DFT results

[HSE06] orthorhombic MgHf3N (space group Cmcm): electronic density of states near the Fermi level (within about 0.4 eV) = 0.439 states/eV per atom
[r²SCAN+D3(BJ)] monoclinic Li2IrI2Br4 (space group C2/m) (remark: doubtful: the cells may be in different spin or electronic states, so their differences needn't come from the stated change): electronic density of states near the Fermi level (within about 0.4 eV) = 0.542 states/eV per atom, energy relative to the composition-weighted average of Li2IrBr6 and Li2IrI6 in their P-31m forms = -1.711 meV/atom
[BLYP] orthorhombic Pt2Pd5Al (space group Pbam), neutral N interstitial, 32-atom simulation cell: electronic density of states near the Fermi level (within about 0.4 eV) = 0.893 states/eV per atom
[r²SCAN] orthorhombic AuSn4Sb3 (space group Pmn21), neutral Au-on-Sn antisite defect (site 1 of 3), 32-atom simulation cell: electronic density of states near the Fermi level (within about 0.4 eV) = 0.201 states/eV per atom
[MS0] tetragonal VSiSb (space group P4/nmm), neutral N interstitial, 24-atom simulation cell: electronic density of states near the Fermi level (within about 0.4 eV) = 0.321 states/eV per atom
[GGA-PBEsol] BaZnIn (space group C2/m), neutral Ba vacancy, 24-atom cell: electronic density of states near the Fermi level (within about 0.4 eV) = 0.660 states/eV per atom
[r²SCAN] triclinic Ni2Cu13 (space group P-1), neutral Cu-on-Ni antisite defect, 30-atom simulation cell: electronic density of states near the Fermi level (within about 0.4 eV) = 0.363 states/eV per atom
[r²SCAN] orthorhombic Mg2Zn3Ga4 (space group Fmmm), Cu at the Ga position, 1 out of 16: electronic density of states near the Fermi level (within about 0.4 eV) = 0.307 states/eV per atom
[r²SCAN+rVV10] Pt6Ni5P (space group Immm), Pd substituting for Ni (site 3 of 3), 20% Pd: electronic density of states near the Fermi level (within about 0.4 eV) = 0.893 states/eV per atom, spin polarization near the Fermi level = -53.21 %, M_tot per cell = 4.995 μB, max. atomic spin moment ms = 1.036 μB
[GAM] trigonal HgSbP (space group P3m1): electronic density of states near the Fermi level (within about 0.4 eV) = 0.293 states/eV per atom
[GGA-PBEsol] monoclinic Hf2Se3Te (space group C2/m), neutral O interstitial, 24-atom simulation cell: electronic density of states near the Fermi level (within about 0.4 eV) = 0.114 states/eV per atom
[GGA-PBEsol] hexagonal Pd2Ag7 (space group P-62m): electronic density of states near the Fermi level (within about 0.4 eV) = 0.325 states/eV per atom
[r²SCAN+SOC] Sr3Pd3Ga2Sn (space group Amm2) (remark: doubtful: the cells may differ in a second way, such as a distortion that only some of them made, so their differences needn't come from the stated change): electronic density of states near the Fermi level (within about 0.4 eV) = 0.433 states/eV per atom
[SOGGA] monoclinic TaW3S5Se3 (space group Pm), neutral S vacancy defect (site 5 of 5), 24-atom simulation cell (remark: doubtful: the average over energy may be far from the value at the Fermi level itself, and can even change the other way): electronic density of states near the Fermi level (within about 0.4 eV) = 0.163 states/eV per atom
[vdW-DF3-opt1] trigonal Ag5Pb2O6 (space group P-31m): electronic density of states near the Fermi level (within about 0.4 eV) = 0.111 states/eV per atom
[r²SCAN+D3(BJ)] NbSe5 (space group Cmcm) (remark: doubtful): electronic density of states near the Fermi level (within about 0.4 eV) = 0.366 states/eV per atom